First-principles data

## Fe3Pd13 [Amm2], silver-for-palladium substitution (site 3 of 7), 1 of 26 replaced
r²SCAN results
remark: doubtful
net spin moment of the cell: 27.86 μB

## β-GaSe [P63/mmc], V substituting for Ga, 1 in 16
rVV10 results
net spin moment of the cell: 2 μB
largest spin moment on one atom: 1.749 μB

## AgCdAlTe3 [Cm], gallium-for-cadmium substitution, 1 of 6 replaced
LDA results
remark: doubtful
net spin moment of the cell: 0.000 μB
largest spin moment on one atom: 0.000 μB

## Bi2Sb4Se3Te6 [P3m1], titanium-for-bismuth substitution (next to 6 Te), 1 of 6 replaced
r2SCANh results
net spin moment of the cell: 1 μB
largest spin moment on one atom: 0.958 μB

## K2NiF4-type Ca2SiO4 [I4/mmm], Co substituting for Si, 1 in 5
AM05 results
net spin moment of the cell: 1 μB
largest spin moment on one atom: 0.637 μB

## Cu2MnZrS4 [Fmm2], cadmium-for-copper substitution, 1 of 8 replaced
LDA results
net spin moment of the cell: 0.935 μB
largest spin moment on one atom: 3.842 μB

## WAlO4 [C2/m], vanadium-for-aluminum substitution, 1 of 8 replaced
LDA results
net spin moment of the cell: 2 μB
largest spin moment on one atom: 1.615 μB

## CsK3Cu2P2 [Pm], neutral potassium vacancy (next to 2 Cs, 4 Cu, 5 K and 4 P), 32-atom supercell
r2SCAN+D4 results
net spin moment of the cell: 1 μB
largest spin moment on one atom: 0.059 μB

## MoCoGa [F-43m], manganese-for-cobalt substitution, 1 of 8 replaced
GGA-PBEsol results
remark: doubtful: the moment doesn't fit the electron count, so bands are partly filled on this k-mesh
net spin moment of the cell: 0.524 μB
largest spin moment on one atom: 0.348 μB

## Mg3V2O8 [Cmce], Ge substituting for V, 1 in 4
r²SCAN results
net spin moment of the cell: 1 μB
largest spin moment on one atom: 0.320 μB

## BeZnS2 [Pna21], Cu substituting for Zn, 1 in 8
LDA results
remark: doubtful: the moment doesn't fit the electron count, so bands are partly filled on this k-mesh
net spin moment of the cell: 0.670 μB
largest spin moment on one atom: 0.219 μB

## lithium niobite (LiNbO2), calcium-for-niobium substitution, 1 of 8 replaced
PBEsol+SOC results
remark: doubtful: the moment doesn't fit the electron count, so bands are partly filled on this k-mesh
net spin moment of the cell: 1.719 μB
largest spin moment on one atom: 0.302 μB
largest orbital moment on one atom, in size: 0.003 μB

## CdSnAs2 [P-4m2], neutral cadmium vacancy, 32-atom supercell
LDA results
remark: doubtful
net spin moment of the cell: 0.485 μB
largest spin moment on one atom: 0.041 μB

## ScAlN2 [Pmc21], Ge substituting for Al, 1 in 8
r²SCAN results
remark: doubtful: the moment doesn't fit the electron count, so bands are partly filled on this k-mesh
net spin moment of the cell: 0.725 μB
largest spin moment on one atom: 0.071 μB

## SnGeSi4N8 [Pm], Al substituting for Si (site 3 of 4), 1 in 8
mBJ results
net spin moment of the cell: 1 μB
largest spin moment on one atom: 0.467 μB

## Ca4IrO6 [R-3c], bismuth-for-iridium substitution, 1 of 4 replaced
r2SCAN+D3(BJ)-ATM results
net spin moment of the cell: 2 μB
largest spin moment on one atom: 0.575 μB

## tetragonal PbTiO3 [P4mm], V substituting for Ti, 12.5% V
LDA+U results
net spin moment of the cell: 1 μB
largest spin moment on one atom: 0.976 μB

## Rb3PtH5 [P4/mbm], gold-for-platinum substitution, 1 of 4 replaced
GGA-PBEsol results
net spin moment of the cell: 1 μB
largest spin moment on one atom: 0.017 μB

## wolframite-type ScNbO4 [P2/c], zinc-for-niobium substitution, 1 of 4 replaced
r2SCAN-L results
net spin moment of the cell: 3 μB
largest spin moment on one atom: 0.680 μB

## CuBS2 [I-42d], Ti substituting for Cu, 25% Ti
GGA-PBEsol results
remark: doubtful: the moment doesn't fit the electron count, so bands are partly filled on this k-mesh
net spin moment of the cell: 2.629 μB
largest spin moment on one atom: 1.357 μB

## orthorhombic Ca3Mn2O7 [Cmc21], rhenium-for-manganese substitution, 1 of 8 replaced
r2SCAN+rVV10 results
remark: not the ground state; doubtful: the moment doesn't fit the electron count, so bands are partly filled on this k-mesh
net spin moment of the cell: 23.78 μB
largest spin moment on one atom: 2.903 μB

## ferroelectric RbH2PO4 [Fdd2], neutral Rb vacancy, 32-atom cell
r²SCAN results
net spin moment of the cell: 1 μB
largest spin moment on one atom: 0.208 μB

## In5Ga2As3Sb4 [Cm], neutral antimony-on-indium antisite defect (site 5 of 5), 42-atom supercell
mBEEF results
remark: doubtful
net spin moment of the cell: 0.444 μB
largest spin moment on one atom: 0.079 μB

## AlSeAt [C2/m], neutral astatine vacancy, 36-atom supercell
LDA results
net spin moment of the cell: 1 μB
largest spin moment on one atom: 0.700 μB

## HfO2 [P42/nmc], Co substituting for Hf, 12.5% Co
MGGAC results
remark: doubtful: the run may have ended in a false, metastable or unconverged electronic or spin state
net spin moment of the cell: 0.997 μB
largest spin moment on one atom: 1.346 μB

## TiCoPtAl [R3m], niobium-for-titanium substitution, 1 of 8 replaced
r²SCAN results
remark: doubtful: the moment doesn't fit the electron count, so bands are partly filled on this k-mesh
net spin moment of the cell: 0.772 μB
largest spin moment on one atom: 1.689 μB

## Rb2MgCl2Br2 [I4/mmm], neutral bromine vacancy, 35-atom supercell
PBEsol+D3 results
net spin moment of the cell: 1 μB
largest spin moment on one atom: 0.461 μB

## wolframite-type NiMoO4 [P2/c], Si substituting for O (next to 2 Mo and 1 Ni), 1 in 32
r2SCAN+rVV10 results
remark: not the ground state
net spin moment of the cell: 12 μB
largest spin moment on one atom: 1.609 μB

## RbPb2Br5 [Fmmm], gallium-for-lead substitution, 1 of 8 replaced
r2SCAN+rVV10 results
net spin moment of the cell: 1 μB
largest spin moment on one atom: 0.331 μB

## MgVO3 [Cmcm], scandium-for-vanadium substitution, 1 of 8 replaced
r2SCAN+rVV10 results
net spin moment of the cell: 6 μB
largest spin moment on one atom: 0.774 μB

## K4HClBr2 [P2/m], O substituting for Cl, 1 in 4
r²SCAN results
net spin moment of the cell: 1 μB

## Ti3Al [P63/mmc], Cr substituting for Al, 1 in 6
vdW-DF-C09 results
remark: doubtful: the moment doesn't fit the electron count, so bands are partly filled on this k-mesh
net spin moment of the cell: 2.194 μB
largest spin moment on one atom: 2.446 μB